Computed values

A neutral Ir vacancy (V_Ir) (4-fold site) in Cr₂Ir₃B₅ in Imm2 (vs. pure elements, 50 atoms/cell) was studied in DFT (PBEsol), where its defect formation enthalpy ΔHf equals 3.51 eV. KInS(001) in Cmcm (slab thickness = 6.0 Å) was studied in hybrid DFT (HSE06), where its calculated lowest direct bandgap equals 2.202 eV. Within HISS, iron difluoride(110) in C2/m (slab thickness = 6.5 Å) (remark: not the ground state; doubtful: this k-mesh is coarse for a metal) is found to have an ionization potential (IP) of 6.56 eV. Al₂GaTe₃ in C2/m was studied in DFT (r2SCAN), where its volume per atom equals 25.4 Å³ per atom. Within DFT (PBEsol), a neutral Hf vacancy (6-fold site) in Hf3C2Si in P63/mmc (36-atom cell, from the pure elements) is found to have a defect formation enthalpy ΔHf of 7.98 eV. A 2D sheet of LaH₂I in P3̄m1 (1 layer thick) was studied in PBEsol+D3, where its calculated lowest direct bandgap equals 2.413 eV. Substitutional As on the S site (As_S) (next to 3 Zr) in a sheet of HfZr₃S₈ (1 of 24 replaced) was studied in N12, where its calculated largest energy gap near the Fermi level equals 0.784 eV and its calculated electronic gap between occupied and empty levels equals 0.000 eV. In₂AlSb₃ in Pmmn was studied in DFT (PBEsol), where its volume per atom equals 25.7 Å³ per atom.